First-principles data

According to r2SCAN, Pd4Pt5Cu (space group P4/mmm) has a mean interband ε2 from 800 to 2500 nm of 52.

At the r2SCAN level, TiMoP2 (space group Imm2) shows a mean interband ε2 from 800 to 2500 nm of 26.

According to r2SCAN, orthorhombic Mn5MoTa6 (space group Cmmm, No. 65) has a mean interband ε2 from 800 to 2500 nm of 17.

According to r2SCAN, monoclinic IrRh2RuSe8 (space group P2/m, No. 10) has a mean interband ε2 from 800 to 2500 nm of 12.